We ran r²SCAN on the Σ13 (431)[-111] symmetric tilt grain boundary in bcc Nb and found that its min. Nb-Nb interatomic distance, d_min is 2.54 angstrom.